First-principles data

Sr2TiSnO6 (I4/m), +1.6% uniaxial strain along [100], other dimensions held / DFT (PBEsol) / energy relative to the unstrained cell: 2.689 meV/atom / uniaxial stress, positive in tension: 4.270 GPa
Zr<sub>2</sub>Co<sub>2</sub>In (No. 127), -1.5% uniaxial deformation along [100] / DFT (PBEsol) / energy relative to the unstrained cell: 1.460 meV/atom / uniaxial stress, positive in tension: -2.017 GPa
TiMoS<sub>4</sub> (No. 187), +1.5% uniaxial deformation along [1-100] / rev-vdW-DF2 / computed band gap: 0.00 eV
ordered MgSe<sub>0.4</sub>Te<sub>0.6</sub> (No. 12) / DFT (r2SCAN) / computed smallest direct gap: 1.471 eV
perovskite BaZrS<sub>3</sub>, +3% isotropic strain within the (010) plane / DFT (PBEsol) / hole mass (harmonic mean over directions): 0.362 m_e / energy relative to the unstrained cell: 19.21 meV/atom / mean in-plane stress, positive in tension: 4.137 GPa
Co2HfSi2 (I4/mmm) / DFT (PBEsol) / lowest optical phonon at the zone centre (negative if imaginary): 142.9 cm⁻¹
ordered NbAs<sub>0.25</sub>P<sub>0.75</sub> (No. 8) / DFT (LDA) (remark: doubtful: it includes the strain energy of another functional's geometry) / energy relative to the C2 order: -6.835 meV/atom
ZnSiN<sub>2</sub> (No. 156), +1.5% isotropic strain within the (0001) plane / LAK / computed smallest direct gap: 1.228 eV